Simulation summary

compound  symmetry  theory  remark  top zone-centre optical mode [cm^-1]
LiRuBr6  R-3  r2SCAN  not the ground state; without LO-TO splitting  232